First-principles data

Calculations on ordered W0.75Mo0.25O2 in P-6m2 with r²SCAN+rVV10 yield a bulk modulus of 118 GPa.
When BN (cubic, F-43m) is measured, the bulk modulus is 370 GPa. Calculations on BN in P-6m2 with DFT (LDA) yield a bulk modulus of 150 GPa.
Calculations on quaternary Heusler AlCoMnV in F-43m with SevenNet-0 (machine-learned potential) yield a bulk modulus of 171 GPa.
With PET-OMAD-S (machine-learned potential), we obtain for AlGa2In3N6 in P3m1 a bulk modulus of 152 GPa.